Calculated properties

InGaZnO4 (P2/m, monoclinic), substitutional sulfur impurity at the oxygen site (S(O)), Ga and Zn ordered in rows, charge +1, spin 1/2, on the O site with 2 Ga and 2 Zn at a mean 2.03 Å, about Cs symmetry, nucleus: S with 2 Ga at 2.25 Å and 2 Zn at 2.27 to 2.46 Å, part of the defect and with the most spin by DD-PBE0 on HSE06 geometries (remark: this charge is never the stable one; the isotropic part lacks core polarization) => isotropic component of the sulfur-33 hyperfine interaction 29.3 MHz, ³³S axial hyperfine coupling constant b (where A∥ = a + 2b) 63.1 MHz
monoclinic HfO2, substitutional sulfur impurity at the oxygen site (S(O)), charge +3, spin 1/2, on the O site with 3 Hf at a mean 2.08 Å, about C1 symmetry, nucleus: S with 2 O at 1.70 to 1.98 Å and 3 Hf at 2.49 to 2.84 Å, part of the defect and with the most spin by PBEsol on HSE06 geometries (remark: this charge is never the stable one; the isotropic part lacks core polarization) => isotropic component of the sulfur-33 hyperfine interaction 200 MHz, ³³S axial hyperfine coupling constant b (where A∥ = a + 2b) 45.2 MHz
alpha-quartz SiO2, substitutional sulfur impurity at the oxygen site (S(O)), charge +1, spin 1/2, about C1 symmetry, nucleus: S with 2 Si at 2.17 to 2.18 Å, part of the defect and with the most spin by r2SCAN on HSE06 geometries (remark: the isotropic part lacks core polarization) => isotropic component of the sulfur-33 hyperfine interaction 56.2 MHz, ³³S axial hyperfine coupling constant b (where A∥ = a + 2b) 78.3 MHz
diamond cubic Si (Fd-3m), S on Si's site next to interstitial Cl, charge 0, spin 1/2, about Cs symmetry, nucleus: S with 2 Si at 2.18 Å, part of the defect, 3.28 Å from the atom with the most spin by r2SCAN on HSE06 geometries (remark: the isotropic part lacks core polarization) => isotropic component of the sulfur-33 hyperfine interaction 23.3 MHz, ³³S axial hyperfine coupling constant b (where A∥ = a + 2b) 0.94 MHz